{"formula": "orthorhombic Ca₂Ni₄ZnP₃", "sg": "C222, No. 21", "case": "sulfur substituting for phosphorus (5-fold site), 1-in-9 replacement", "xc": "PBEsol", "substitution energy [eV]": 0.02}
{"formula": "rhombohedral ZrNb₃C₄", "sg": "R3̄m, No. 166", "case": "silicon substituting for carbon (next to 3 Nb and 3 Zr), 1-in-16 replacement", "xc": "BEEF-vdW", "remark": "doubtful: it includes the strain energy of another functional's geometry", "substitution energy [eV]": 3.08}
{"formula": "rhombohedral MgZnAl₄O₈", "sg": "R3m, No. 160", "case": "sulfur substituting for oxygen (next to 2 Al, 1 Mg and 1 Zn), 1-in-16 replacement", "xc": "LDA", "remark": "doubtful: it includes the strain energy of another functional's geometry", "substitution energy [eV]": 5.44}
{"formula": "trigonal HfTi₄Te₁₀", "sg": "P3̄m1, No. 164", "case": "sulfur substituting for tellurium (site 5 of 5), 1-in-30 replacement", "xc": "optPBE-vdW", "remark": "doubtful: it includes the strain energy of another functional's geometry", "substitution energy [eV]": -1.03}
{"formula": "tetragonal YNiAl₅", "sg": "P4/mmm, No. 123", "case": "scandium substituting for yttrium, 1-in-4 replacement", "xc": "HSE06", "substitution energy [eV]": -0.03}
{"formula": "D03 Fe₃Ge", "case": "cobalt substituting for germanium, 1-in-8 replacement", "xc": "PBEsol", "substitution energy [eV]": 0.82}
{"formula": "rhombohedral ScZn₃InO₆", "sg": "R3m, No. 160", "case": "aluminum substituting for zinc (site 3 of 3), 1-in-9 replacement", "xc": "r2SCAN+D3(BJ)", "substitution energy [eV]": -2.65}
{"formula": "orthorhombic yttrium monoaluminate", "case": "cadmium substituting for yttrium, 1-in-8 replacement", "xc": "MACE-MPA-0 (machine-learned potential)", "substitution energy [eV]": 7.09}
{"formula": "tetragonal Ba₂SrHf₂O₇", "sg": "I4/mmm, No. 139", "case": "calcium substituting for barium, 1-in-4 replacement", "xc": "MACE-MPA-0 (machine-learned potential)", "substitution energy [eV]": 0.37}
{"formula": "wurtzite zinc(II) sulfide", "sg": "P6₃mc, No. 186", "case": "platinum substituting for zinc, 1-in-18 replacement", "xc": "HSE06", "substitution energy [eV]": 3.12}
{"formula": "orthorhombic Ca₂Pt₃AlSi₄", "sg": "C222, No. 21", "case": "nickel substituting for platinum (4-fold site), 1-in-9 replacement", "xc": "PBEsol", "substitution energy [eV]": 1.08}
{"formula": "rhombohedral Pt₃Se₄", "sg": "R3̄m, No. 166", "case": "phosphorus substituting for selenium (site 2 of 2), 1-in-16 replacement", "xc": "rVV10", "substitution energy [eV]": -0.08}
{"formula": "Sr2CuO3", "sg": "Immm", "case": "C substituting for O (next to 1 Cu), 1 in 15", "xc": "MACE-MPA-0 (machine-learned potential)", "substitution energy [eV]": 7.10}
{"formula": "cubic ZrNbMn₂", "sg": "Fm3̄m, No. 225", "case": "tungsten substituting for niobium, 1-in-8 replacement", "xc": "PBEsol", "substitution energy [eV]": 0.08}
{"formula": "tetragonal Ti₂CrIr", "sg": "P4/mmm, No. 123", "case": "platinum substituting for iridium, 1-in-8 replacement", "xc": "r2SCAN+rVV10", "remark": "doubtful: the cells may be in different spin or electronic states, so their differences needn't come from the stated change", "substitution energy [eV]": -0.94}
{"formula": "MAX-phase Ta₂GaC", "case": "lead substituting for tantalum, 1-in-16 replacement", "xc": "MACE-MPA-0 (machine-learned potential)", "substitution energy [eV]": 4.00}
{"formula": "Heusler NbCo₂Al", "case": "bismuth substituting for cobalt, 1-in-16 replacement", "xc": "PBEsol", "substitution energy [eV]": 4.62}
{"formula": "half-Heusler ZrPdGe", "sg": "F-43m", "case": "Nb substituting for Zr, 1 in 8", "xc": "HSE06", "remark": "doubtful: it includes the strain energy of another functional's geometry", "substitution energy [eV]": 2.14}
{"formula": "cubic SrRu₄Sb₁₂", "sg": "Im3̄, No. 204", "case": "gallium substituting for antimony, 1-in-24 replacement", "xc": "BEEF-vdW", "remark": "doubtful: it includes the strain energy of another functional's geometry", "substitution energy [eV]": 0.58}
{"formula": "AlB6N7", "sg": "C2", "case": "Ga substituting for B (site 3 of 3), 1 in 24", "xc": "HSE06", "remark": "doubtful: it includes the strain energy of another functional's geometry", "substitution energy [eV]": 3.43}
{"formula": "triclinic In₂Ga₆AsSb₇", "sg": "P1, No. 1", "case": "tin substituting for indium (site 2 of 2), 1-in-6 replacement", "xc": "PBEsol", "remark": "doubtful", "substitution energy [eV]": 0.41}
{"formula": "triclinic AgVO₃ (silver vanadium trioxide)", "sg": "P1, No. 1", "case": "gold substituting for silver (site 2 of 4), 1-in-8 replacement", "xc": "PBEsol", "remark": "doubtful: it relaxed to a cell whose proportions differ from the given one's by over 8%", "substitution energy [eV]": 0.87}
{"formula": "BeH2O2", "sg": "P212121", "case": "Se substituting for O (site 2 of 2), 1 in 16", "xc": "MACE-MPA-0 (machine-learned potential)", "substitution energy [eV]": 4.89}
{"formula": "cubic Ta₆AlGe", "sg": "Pm3̄, No. 200", "case": "arsenic substituting for germanium, 1-in-4 replacement", "xc": "MACE-MPA-0 (machine-learned potential)", "substitution energy [eV]": 0.05}